Computed values

Formula, Space group, Case, Functional, Remark, Result
tetragonal TiAl, "P4/mmm, #123", "O at a vacancy trap on the Ti sublattice, O coordinated by 2 Al and 3 Ti, vacancy formation energy included, O from H2O releasing H2, removed Ti referenced to elemental Ti", r2SCAN+rVV10 on rescaled r2SCAN geometries, "not checked against measurements; run without spin, though r2SCAN would give the crystal moments", dissolution energy neglecting zero-point vibrations 0.35 eV; zero-point-corrected dissolution energy (zero-point term from r²SCAN) 0.11 eV
Ir, Fm-3m, Si on Ir's site, DFT (r2SCAN), not checked against measurements, "dissolution energy of Si, referenced to bulk Si -0.47 eV"
interstitial Mo in amorphous Zr2Al2O7, -, "q = 0, average of the lowest-energy sites of the cells", DFT (r2SCAN), not checked against measurements; a learned potential made the glass, E_sol (ref. bulk Mo) 3.63 eV; solution energy relative to an isolated Mo atom -1.99 eV
cubic NiAl, "Pm-3m, #221", hafnium on the nickel site (Hf_Ni), RPBE on r2SCAN geometries, not checked against measurements, "E_sol(Hf), μ_Hf = E_bulk(Hf), μ_Ni = E_bulk(Ni) 2.58 eV"